Calculated properties

## ScNbAs (P4/nmm), Sn substituting for Nb, 1 in 8
r²SCAN results
density of electronic states g(E) within roughly 0.4 eV on either side of the Fermi level: 0.589 states/eV per atom

## triclinic barium bismuth phosphide Ba₅Bi₂P (P-1, triclinic), Vac_Bi⁰ center, cell size N_atoms = 32
MS-PBEl results
density of electronic states g(E) within roughly 0.4 eV on either side of the Fermi level: 0.636 states/eV per atom

## hexagonal trivanadium tetrasulfide (P6₃/m, hexagonal), C_S center (4-fold site), 1-in-16 replacement
r2SCAN+SOC results
density of electronic states g(E) within roughly 0.4 eV on either side of the Fermi level: 0.518 states/eV per atom

## monoclinic ordered TaW₁.₅Mo₀.₅N₃ (Cm, monoclinic), Vac_N⁰ center (next to 1 Ta and 5 W), cell size N_atoms = 36
r²SCAN results
density of electronic states g(E) within roughly 0.4 eV on either side of the Fermi level: 0.359 states/eV per atom

## triclinic ordered TaWS₃.₅Te₀.₅ (P1, triclinic), Vac_W⁰ center (5-fold site), cell size N_atoms = 24
BEEF-vdW results
density of electronic states g(E) within roughly 0.4 eV on either side of the Fermi level: 0.370 states/eV per atom

## rhombohedral As3 P1 Sc8 Se4 (R-3m, rhombohedral)
rVV10 results
density of electronic states g(E) within roughly 0.4 eV on either side of the Fermi level: 0.433 states/eV per atom

## HfRuRhIn (F-43m), neutral Ru-on-Hf antisite, 32-atom cell
TM results
remark: doubtful: the average over energy may be far from the value at the Fermi level itself, and can even change the other way
density of electronic states g(E) within roughly 0.4 eV on either side of the Fermi level: 0.395 states/eV per atom

## orthorhombic chromium gallium carbide Cr₃GaC (Cmcm, orthorhombic), Vac_Ga⁰ center, cell size N_atoms = 30
r²SCAN results
remark: doubtful
density of electronic states g(E) within roughly 0.4 eV on either side of the Fermi level: 0.770 states/eV per atom
spin polarisation near the Fermi level: 15.92 %
net spin magnetic moment per cell: 10.06 Bohr magnetons
largest on-site spin moment: 2.378 Bohr magnetons

## hexagonal niobium sulfide Nb₃S₄ (P6₃/m, hexagonal), C_S center (4-fold site), C doping level: 6.25%
PBEsol results
density of electronic states g(E) within roughly 0.4 eV on either side of the Fermi level: 0.403 states/eV per atom

## tetragonal protactinium metal (I4/mmm, tetragonal), Zr_Pa center, 1-in-32 replacement
HSE06 results
density of electronic states g(E) within roughly 0.4 eV on either side of the Fermi level: 1.399 states/eV per atom

## tetragonal zirconium titanium nitride Zr₂Ti₅N₇ (I4/mmm, tetragonal), W_Ti center (site 3 of 3), W doping level: 20%
HSE06 results
density of electronic states g(E) within roughly 0.4 eV on either side of the Fermi level: 0.359 states/eV per atom

## cubic cobalt gallium carbide Co₃GaC (Pm-3m, cubic)
HSEsol results
density of electronic states g(E) within roughly 0.4 eV on either side of the Fermi level: 0.335 states/eV per atom

## tetragonal intermetallic LaScSn₆ (P4/mmm, tetragonal)
r²SCAN results
density of electronic states g(E) within roughly 0.4 eV on either side of the Fermi level: 0.518 states/eV per atom

## Sb8Te3 (C2/m), I substituting for Te (6-fold site), 1 in 9
r²SCAN results
density of electronic states g(E) within roughly 0.4 eV on either side of the Fermi level: 0.314 states/eV per atom

## rhombohedral As3 Ge1 Te3 Y8 (R-3m, rhombohedral), Nᵢ⁰ center, cell size N_atoms = 30
HSE06 results
density of electronic states g(E) within roughly 0.4 eV on either side of the Fermi level: 0.281 states/eV per atom

## cubic intermetallic TiIrCuAl (F-43m, cubic)
rev-vdW-DF2 results
density of electronic states g(E) within roughly 0.4 eV on either side of the Fermi level: 0.656 states/eV per atom

## monoclinic Al6 As4 Ga1 P3 (C2/m, monoclinic), Be_Al center (next to 5 As and 1 P), 1-in-18 replacement
GAM results
density of electronic states g(E) within roughly 0.4 eV on either side of the Fermi level: 0.382 states/eV per atom

## rhombohedral tin bismuth telluride Sn₄BiTe₅ (R-3m, rhombohedral), Bi_Te⁰ center (site 3 of 3), cell size N_atoms = 30
r²SCAN results
density of electronic states g(E) within roughly 0.4 eV on either side of the Fermi level: 0.391 states/eV per atom

## monoclinic intermetallic CoPtAl₂ (P2₁, monoclinic)
LDA results
density of electronic states g(E) within roughly 0.4 eV on either side of the Fermi level: 0.719 states/eV per atom
largest on-site spin moment: 0.000 Bohr magnetons

## Au5Sb3 (Pmm2), neutral Au-on-Sb antisite (site 3 of 3), 32-atom cell
optB88-vdW results
remark: doubtful
density of electronic states g(E) within roughly 0.4 eV on either side of the Fermi level: 0.346 states/eV per atom

## monoclinic palladium copper silver antimonide Pd₆CuAg₃Sb₂ (Cm, monoclinic)
HISS results
density of electronic states g(E) within roughly 0.4 eV on either side of the Fermi level: 0.277 states/eV per atom

## tetragonal chromium platinum antimonide CrPt₆Sb (P4/mmm, tetragonal)
HSE06 results
density of electronic states g(E) within roughly 0.4 eV on either side of the Fermi level: 0.378 states/eV per atom
spin polarisation near the Fermi level: 1.35 %
largest on-site spin moment: 3.448 Bohr magnetons

## Mg5La2Y (C2/m), Zr substituting for Y, 1 in 4
r²SCAN results
density of electronic states g(E) within roughly 0.4 eV on either side of the Fermi level: 0.752 states/eV per atom

## cubic intermetallic MgLaAgIn (F-43m, cubic), Pb_In center, 1-in-8 replacement
PBEsol results
density of electronic states g(E) within roughly 0.4 eV on either side of the Fermi level: 0.423 states/eV per atom